Computed values

## Ta3WS8, sheet
PBE results
remark: doubtful: the cell and its end members may not have kept one structure
E$_{mix}$ (reference: TaS$_{2}$ and WS$_{2}$ sheets of the same type): 8.055 meV per atom